Simulation summary

[DFT (PBEsol)] lanthanum iridium arsenide (LaIrAs) (space group I41md, no. 109), +1% biaxial strain in the (100) plane: volume = 21.7 Å³ per atom
[DFT (PBEsol)] CdScAsSe (space group R3m, no. 160): bulk modulus = 55 GPa
[MS-B86bl] Sc-Nb-Cr compound ScNbCr4 (space group F-43m, no. 216): volume = 14.0 Å³ per atom
[rVV10] NaSbS3 (space group Cmc21, no. 36): density = 3.357 g/cm³, mean distance to the nearest neighbour = 2.560 Å, lattice constant a = 3.675 Å, lattice constant b = 16.89 Å, lattice constant c = 7.680 Å, mean distance from the Na site to its 5 nearest neighbours = 2.892 Å
[DFT (PBEsol)] ordered BaSe0.25Te0.75 (space group Pmmm, no. 47): hole mass (harmonic mean over directions) = 0.400 m_e, shear modulus (Hill average) = 18.87 GPa, Young's modulus (Hill average) = 47.70 GPa, Poisson's ratio (Hill average) = 0.264, longitudinal speed of sound in a polycrystal = 3.356 km/s
[hybrid DFT (HSE06)] Pd-In compound PdIn2 (space group P4/mmm, no. 123): computed band gap = 0.00 eV
[hybrid DFT (HSE06)] Hf2InC MAX phase (space group P63/mmc), at 16 GPa: computed band gap = 0.00 eV; vs experiment: Hf2InC (211 MAX phase, P63/mmc) at ambient pressure: band gap = 0 eV (a metal, no gap)
[DFT (r2SCAN)] Mg-Cd-Sc-Zn compound Mg2CdSc6Zn3 (space group Cmmm, no. 65): lattice constant a = 4.805 Å, lattice constant b = 14.41 Å, lattice constant c = 7.120 Å, density = 4.224 g/cm³, mean distance to the nearest neighbour = 2.933 Å